When neutral antisite Ga on the Sb sublattice (Ga_Sb) (site 3 of 6) in In3Ga5P2Sb6 in Pmm2 (32-atom simulation cell, with respect to the elemental phases) is calculated with LDA (remark: doubtful: it includes the strain energy of another functional's geometry), the ΔE_f is 1.01 eV.